[r2SCAN+rVV10] R-3m Bi4Te3(10-14) on Fm-3m PbSe(111): work of separation = 0.401 J/m², shortest distance across = 3.30 Å, interface dipole = 0.452 eV
[r2SCAN+rVV10] NbN(10-11) (P-6m2) grown on MoP2(111) (Cmc2_1): work of separation = 3.69 J/m², shortest distance across = 2.32 Å, contact potential = -1.27 eV
[r2SCAN+rVV10] AlInAs2(100) (P-4m2) [zincblende (110)] grown on BN(110) (F-43m): work of separation = 0.251 J/m², shortest distance across = 3.19 Å, interface dipole = 0.104 eV
[r2SCAN+rVV10] Ar(111) (Fm-3m) grown on WSe2(0001) (P6_3/mmc): work of separation = 0.135 J/m², shortest distance across = 3.81 Å, interface dipole = -0.0732 eV
[r2SCAN+rVV10] BaSnO3(110) (Pm-3m) grown on Sr2Ta2O7(010) (Cmcm): work of separation = 1.12 J/m², shortest distance across = 2.38 Å, interface dipole = 0.249 eV
[r2SCAN+rVV10] Li2O(111) (Fm-3m) grown on BN(0001) (P6_3/mmc): work of separation = 0.309 J/m², shortest distance across = 2.70 Å, interface dipole = 0.172 eV
[r2SCAN+rVV10] Cu(100) (Fm-3m) grown on SrTiO3(100) (Pm-3m) (remark: this method failed a lab check: work of separation): work of separation = 1.35 J/m²
[r2SCAN+rVV10] Fm-3m BaF2(111) on I4/mmm Bi2O2Se(101), fit 2: work of separation = 0.371 J/m², shortest distance across = 2.54 Å, interface dipole = -0.219 eV
[r2SCAN+rVV10] ZnF2(110) (P4_2/mnm) grown on LaSF(001) (P4/nmm): work of separation = 0.838 J/m², shortest distance across = 2.19 Å, interface dipole = 0.565 eV
[r2SCAN+rVV10] R-3m KYS2(0001) on R-3m KHoS2(0001), fit 2: work of separation = 1.41 J/m², shortest distance across = 3.16 Å, interface dipole = -0.00587 eV
[r2SCAN+rVV10] ZnSe(110) (F-43m) grown on CrN(100) (Fm-3m): work of separation = 0.692 J/m², shortest distance across = 2.07 Å, interface dipole = 1.01 eV
[r2SCAN+rVV10] HfS2(0001) (P-3m1) grown on AlNbO4(20-1) (C2/m), lattice match 3: work of separation = 0.180 J/m², shortest distance across = 2.82 Å, interface dipole = -0.227 eV